Li2TaNbO6 [R3], +2.25% biaxial strain in the (0001) plane, other dimensions held / GGA-PBE (remark: doubtful) / electron effective mass: 1.42 m₀